Calculations on ordered Ta₀.₅Nb₀.₅Pd₅ in C2/m with PBEsol yield an elastic Debye temperature of 362.4 K. With r2SCAN, we obtain for Ge5S2Te3 in Cm a hole mass (harmonic mean over directions) of 0.300 m_e.